formula  symmetry  method  remark  energy of formation [eV/atom]
TaMo2AlB8  P6/mmm  AM05  -  -0.39
HfZrN2O  I4mm  PBEsol  -  -2.21
RbKPtH2  R3m  LDA  -  -0.33
WMoSi4  P4/mmm  WC  -  -0.49
SnGe4Si  Imm2  LDA  -  0.06
FeAlGa  Fdd2  LDA  -  -0.33
Ba2AgAu4Sb3  P-4m2  PET-MAD-S 1.6 (machine-learned potential)  -  -0.64
K2HfF4Br2  C2/m  PBEsol  -  -2.86
CaTlInBr2Cl2  Cm  LDA  doubtful: it includes the strain energy of another functional's geometry  -1.55
A15 Nb3Ir  -  vdW-DF2  doubtful: it includes the strain energy of another functional's geometry  -0.35
CaAgCuSi2  I-4m2  r2SCAN  -  -0.33
TiTaWPt  P4mm  PBEsol  -  -0.44
Cd5ZnSe2Te4  P3m1  PET-OMAD-S (machine-learned potential)  -  -0.43
WSi  P213  LDA  doubtful: it includes the strain energy of another functional's geometry  -0.25
MgCdSeTe  I2_12_12_1  optPBE-vdW  -  -0.82
BaFe2Si2N  I4/mmm  r²SCAN+rVV10  -  -0.51